Simulation summary

At the ωB97M-V/SMD//B3LYP-D4 with no outer waters level, aqueous-phase [SnCl(OH)3(H2O)2] (S = 0 state in a distorted octahedral environment) shows a WBO(Sn–Cl) of 0.65, a smallest Wiberg bond order among the Sn–OH bonds of 0.60, a largest Sn–hydroxide Wiberg bond order of 0.61, a smallest WBI between Sn and a coordinated water molecule of 0.26 and a greatest Sn–Ow Wiberg index among the water ligands of 0.28.